First-principles data

(100) Ir2Si surface (Pnma, No. 62), 7.9 Å slab; HSE06 hybrid DFT; work function 5.0 eV
delta-tungsten mononitride, Co_W defect, 1 in every 18 substituted; rev-vdW-DF2; density of states within about 0.4 eV of the Fermi level 0.458 states/eV per atom